{"compound": "vacuum-separated ZrO₂ (111) slab containing 5 cation layers and constructed from the monoclinic structure (space group P21/c)", "system": "1 HCl adsorbed on each surface per 49 Å² cell", "method": "r²SCAN+rVV10", "remark": "not checked against measurements; sensitive to the arrangement of H; the k-mesh can miss a band edge", "energy from the valence band maximum to the vacuum level (average of both surfaces) [eV]": 7.76, "χ (mean of both faces) [eV]": 3.73, "calculated bandgap (counting any surface states) [eV]": 4.04}
{"compound": "free-standing HfO₂ slab (parent phase: polar orthorhombic Pca21, orientation: (011), cation layers: 8)", "system": "c-axis polarization, 3 NH₃ added to each side of the slab, in-plane cell area 37 Å²", "method": "one-shot HSE06 on r²SCAN+rVV10 orbitals and geometries", "remark": "this method missed its lab check; some molecules are loosely bound and turn easily; sensitive to the arrangement of H; the k-mesh can miss a band edge", "bulk-referenced ionization potential of the positively polarized surface [eV]": 5.45, "E_vac − E_VBM(bulk) at the negative polar surface [eV]": 6.62}
{"compound": "substrate-free Hf₀.₅Zr₀.₅O₂ film 2 cation layers thick, cut parallel to the (110) plane of the non-polar Pbcn crystal", "system": "indices defined for lattice constants 5.0, 5.7, 5.2 Å, hafnium and zirconium occupying alternate planes, nothing adsorbed", "method": "HSE06 on r²SCAN+rVV10 geometries", "remark": "not checked against measurements; the film left that phase as it relaxed, and what it became depends on the search; the k-mesh can miss a band edge", "energy from the valence band maximum to the vacuum level (average of both surfaces) [eV]": 7.31, "χ (mean of both faces) [eV]": 1.59, "calculated bandgap (counting any surface states) [eV]": 5.72}